With mBJ, we obtain for Na5BiO5 in C2/m (remark: doubtful) a harmonic mean of the directional hole effective masses of 3.056 m₀.

With DFT (PBEsol), we obtain for ZnLuAlS4 in I-4 (remark: doubtful) a harmonic mean of the directional hole effective masses of 1.160 m₀.